When CaTe2 in Pa-3 is calculated with r2SCAN+rVV10, the formation energy is -1.20 eV per atom.
We ran r2SCAN+rVV10 on Cs2ZnI2Br2 in Ama2 and found that its electrons per atom (filled shells, Cs 5p) is 6.0, its band centre from the valence band top (filled shells, Cs 5p) is -6.88 eV, its electrons per atom (filled shells, Zn 3d) is 10, its band centre from the valence band top (filled shells, Zn 3d) is -5.49 eV, its electrons per atom (filled shells, I 5p) is 5.6 and its band centre from the valence band top (filled shells, I 5p) is -0.68 eV.